formula  space group  system  theory  minimum Pd–B interatomic distance in charge state +1 [Å]  minimum Pd–B interatomic distance in charge state 0 [Å]
zinc-blende BP  #216  palladium interstitial  HSE06 hybrid DFT  1.99  2.05